Calculated properties

Compound, Space group, System, Method, Cleavage energy [J/m2]
zirconium(IV) selenide, P63mc, "freestanding sheet, 1L nanosheet", r2SCAN+D3(BJ), 0.3
titanium disulphide, P63mc, "freestanding sheet, layer count 2", HSE06+D3, 0.3
Sr2TeBr2, R-3m, "freestanding sheet, layer count 2", optB88-vdW, 0.2
ZrSn2S2Se4, C2/m, "sheet, 2 layers", SevenNet-l3i5+D3(BJ) (machine-learned potential), 0.4